Calculated properties

According to PBE0@PBE, the (10-10) face of lonsdaleite (C) (17.4 Å film, hydrogen-capped) has an electron affinity of 0.5 eV.
According to LDA, a sheet of WMoSe4 [Pmmn] (1 layer) has an electron affinity of 4.0 eV.